Calculated properties

Formula & System & Functional & Remark & Zero point energy (ZPE) [eV] & Lowest harmonic vibrational frequency [1/cm] & Harmonic wavenumber of the highest-frequency mode [1/cm] \\
\hline
gaseous In(OMe)⁻ & doublet, anion of: methoxoindium & ωB97X-D3(BJ) & more diffuse functions might bind the anion more & 1.079 & 96 & 2940 \\